Simulation summary

| formula | symmetry | system | method | remark | result |
|---|---|---|---|---|---|
| hexagonal ZrTa2GaC2 | P63mc | - | r²SCAN-L | doubtful: it includes the strain energy of another functional's geometry | formation energy -0.71 eV/atom |
| orthorhombic PbSi3CGe3 | Amm2 | +1.5% equibiaxial strain in (010) | hybrid DFT (HSE06) | - | volume 19.4 Å³/atom |
| hexagonal MgZnGa | P63/mmc | - | DFT (r2SCAN) | without LO-TO splitting | highest zone-center phonon 259 cm-1 |
| HfTiAg2 | P4mm | - | hybrid DFT (HSE06) | - | density of states within about 0.2 eV of the Fermi level 0.454 states/eV per atom; mean Fermi velocity 4.943 10⁵ m/s |
| tetragonal MgHgZn2Se4 | P-4m2 | - | GLLB-SC | - | electron effective mass 0.12 m_e |
| tetragonal CdIn2SiN4 | I-42m | P = 15 GPa | DFT-LDA | - | volume 12.3 Å³/atom |
| cubic ScZn5 | F-43m | - | WC | doubtful: it includes the strain energy of another functional's geometry | formation energy -0.15 eV/atom |
| cubic TiFeCoGa | F-43m | - | DFT (r2SCAN) | - | lowest optical phonon at the zone centre (negative if imaginary) 246.5 cm⁻¹ |
| orthorhombic Al6AsSb5 | Pmm2 | - | DFT (r2SCAN) | - | lowest optical phonon at the zone centre (negative if imaginary) 52.16 cm⁻¹; mean lattice thermal conductivity at 300 K 38.80 W/(m K); mean lattice thermal conductivity at 300 K with a single isotope of each element 40.06 W/(m K) |
| monoclinic Mg3ZnSe3Te | Pm | - | WC | doubtful: it includes the strain energy of another functional's geometry | formation energy -1.00 eV/atom |
| Pt5SnSi | P4/mmm | - | DFT (r2SCAN) | - | resistivity from phonons at 300 K (in the basal plane) 21.06 μΩ cm; resistivity from phonons at 300 K (along c) 13.77 μΩ cm; electron-phonon coupling constant λ 0.121; electrons' mean free path at 300 K 25.38 nm |
| tetragonal Al2Sc2Zr | I4/mmm | - | hybrid DFT (HSE06) | - | theoretical band gap 0.00 eV |